Calculated properties

O-vacancy defect near the interface of an amorphous Al2O3 film on amorphous In3GaZn2O8, a-Al2O3 side, 1.4 Å from interface 2, site with 3 Al nearest neighbors by DFT-HSE06 (remark: one site in one model; one charge is only metastable; a nearby site is lower; a lower state of another sort isn't counted; includes a wider rearrangement of the stack; not converged with the cell's size; a lower structure may be missing; this method missed its lab check) → (+2/+1) charge transition level above the a-In3GaZn2O8 VBM 3.55 eV, CTL (+2/+1) depth below the a-In3GaZn2O8 CBM -1.29 eV, (+2/+1) charge transition level above the a-Al2O3 VBM 4.00 eV, CTL (+2/+1) depth below the a-Al2O3 CBM 1.44 eV